DFT results

| compound | theory | remark | work of adhesion W_adh for rigid separation [J/m^2] | interfacial spacing [angstrom] | contact work function [eV] | VL shift on addition of the two-dimensional layer [eV] |
|---|---|---|---|---|---|---|
| 1L h-BN/Cr(100) | r2SCAN+rVV10 | - | 1.619 | 2.238 | 4.158 | -0.711 |
| 1L TiS₃/Pd(111) | r2SCAN+rVV10 | the sheet didn't stay whole | 1.931 | 2.153 | 5.310 | -0.171 |